First-principles data

| Compound | Space group | Case | Theory | Remark | Result |
|---|---|---|---|---|---|
| BLaPt<sub>3</sub> | Pm | neutral V<sub>Pt</sub> (12-fold site), 30-atom cell, from the pure elements | PET-OMAD-S (machine-learned potential) | - | energy of formation 1.98 eV |
| IrTiZn<sub>2</sub> | F-43m | (110)-oriented surface, 10.8 Å film | HISS+SOC | doubtful: the cell's symmetry or starting geometry may have kept it from a lower structure | N(E) within ~0.2 eV of E<sub>F</sub> 0.428 states/eV per atom |
| AsIn<sub>3</sub>N<sub>2</sub> | P3m1 | Ga<sub>In</sub> (site 1 of 6), 1 in 18 | HSE | - | computed E<sub>LUMO</sub> − E<sub>HOMO</sub> 0.000 eV |
| ordered Hg<sub>0.6</sub>Zn<sub>0.4</sub>Te | Imm2 | (100)-oriented surface, 4.5 Å film | HSE | - | computed minimum direct band gap 2.358 eV |
| zinc-blende CdS | F-43m | C<sub>S</sub>, 1 in 16 | SevenNet-l3i5 (machine-learned potential) | - | ΔE<sub>sub</sub> 5.26 eV |
| AgCa<sub>2</sub>In<sub>8</sub> | P4/mmm | neutral In<sub>i</sub>, 44-atom cell | r²SCAN+D4 | - | N(E) within ~0.4 eV of E<sub>F</sub> 0.380 states/eV per atom |
| BaLaNiO<sub>6</sub>Ru | I-4 | - | r²SCAN+rVV10 | - | V/N 12.4 Å3/atom |
| BrCaI<sub>2</sub>Rb | P2<sub>1</sub>/m | - | GGA-PBEsol | - | hole conductivity effective mass (directional harmonic mean) 1.736 mₑ; polycrystalline shear modulus in the Voigt-Reuss-Hill approximation 5.44 GPa; VRH Young's modulus 14.06 GPa; Poisson's ratio ν<sub>H</sub> in the Hill approximation 0.292; longitudinal wave speed c<sub>L</sub> in a polycrystal 2.227 km/s |
| AuIn<sub>4</sub>Rh | - | (101) thin film, about 7 Å thick ({111} on the underlying cubic axes), with Ga for the outermost In | DFT-LDA | doubtful | N(E) within ~0.2 eV of E<sub>F</sub> 0.611 states/eV per atom |
| AuIn | Cmcm | (001)-oriented surface, 12.8 Å film | r²SCAN | - | γ<sub>surf</sub> 0.83 J/m^2 |
| AuI<sub>4</sub>NaO<sub>12</sub> | P1 | Ge<sub>I</sub> (site 2 of 4), 1 in 8 | vdW-DF2 | - | total spin magnetic moment of the cell 1.001 Bohr magnetons; maximum site-projected spin moment 0.218 Bohr magnetons |
| LaAlGe | P-6m2 | neutral C interstitial, 24-atom cell, from the pure elements | GGA-PBEsol | - | energy of formation 1.36 eV |
| Ir3In7 | Im-3m | Ni substituting for Ir, 1 in 12 | BEEF-vdW | - | ΔE<sub>sub</sub> -0.09 eV |
| Pt<sub>2</sub>Se<sub>10</sub>Sn<sub>2</sub>Ti | P3m1 | neutral V<sub>Sn</sub> (site 1 of 2), 45-atom cell, from the pure elements | SOGGA | doubtful: it includes the strain energy of another functional's geometry | energy of formation 2.88 eV |
| S<sub>8</sub>TaV<sub>2</sub>W | Pmm2 | Sb<sub>V</sub> (site 1 of 2), 1 in 4 | r²SCAN+rVV10 | doubtful | total spin magnetic moment of the cell 3.162 Bohr magnetons |
| AlO<sub>3</sub>Sn | P-31m | (10-10)-oriented surface, 8.6 Å film | GGA-PBEsol | - | ionization potential (IP) 7.09 eV |